First-principles data

lone vanadium adatom on monolayer MoS2 by r²SCAN+rVV10 (remark: this method missed its lab check on metal adatoms) => energy of adsorption from the free atom (negative for stable adsorption) -2.420 eV
the reaction CHCHCHC* → CCHCHC* + H* on Si/Ti-terminated C54-TiSi2(131) (axes a < b < c) by optB88-vdW//rev-vdW-DF2 (remark: the same calculation in rev-vdW-DF2 missed its lab check) => activation energy from the adsorbed reactant 1.06 eV
platinum silicide (PtSi) in Pnma, no. 62, (102) slab, outer planes as cut: Pt/Pt/Si/Pt at depths of 0.0/0.6/1.2/1.3 Å, axes: 5.7 × 3.6 × 6.0 Å by optB88-vdW//rev-vdW-DF2 (remark: not checked against measurements) => surface energy γ (at mid-range chemical potentials) 1.49 J m-2
Sn_In with added H near the a-Al2O3/a-In3GaZn2O8 interface, 6.6 Å into the amorphous In3GaZn2O8 from interface 1 by DFT (r2SCAN) (remark: one site in one model; not checked against measurements) => hydrogen binding energy with respect to interstitial H 5.3 Å into amorphous In3GaZn2O8 (positive = bound), Fermi level at the valence-band maximum of amorphous In3GaZn2O8 -0.62 eV, binding energy of H relative to interstitial H at 5.3 Å into the amorphous In3GaZn2O8, positive for bound, EF at the a-In3GaZn2O8 midgap -0.62 eV, H dissociation energy to interstitial H 5.3 Å into a-In3GaZn2O8, EF at the CBM of a-In3GaZn2O8 -0.62 eV
Cu(111) (clean surface), reaction C4H10O3P* → C4H10O2P* + O* at a full inhibitor layer of butylphosphonic acid (bound by BuPO3H2 → PC4H10O3* + ½ H2; 5.4 per nm²), 1.48 nm² cell by r²SCAN+rVV10 (remark: this method missed its lab check on layers' densities and losses; other bonds change too) => energy barrier to reaction 2.35 eV
amorphous InGaZnO4 (cooled at 270 K/ps), Zn atom (bonded to 5 O at 1.95 to 2.14 Å), defect-free, quenched sample 7 by DFT (r2SCAN) (remark: such values missed their lab check; a learned potential made the glass) => ⁶⁷Zn quadrupolar coupling constant C_Q -6.6 MHz, electric field gradient asymmetry parameter 0.46
an extra Ni atom in amorphous SiO2, charge +1, mean over cells' lowest sites by DFT (r2SCAN) (remark: this method missed its lab check; a learned potential made the glass) => dNN of Ni 2.03 Å
alpha-Al2O3 in R-3c, C on Al's site, charge +3, spin 1, about C1 symmetry, nucleus: O with 3 Al at 1.79 to 1.86 Å, 2.67 Å from the atom with the most spin by r²SCAN on HSE06 geometries (remark: in a test radical the isotropic part was over 25% off the all-electron value) => ¹⁷O isotropic hyperfine coupling constant -7.63 MHz, ¹⁷O anisotropic hfi parameter (A∥ − a)/2 -5.79 MHz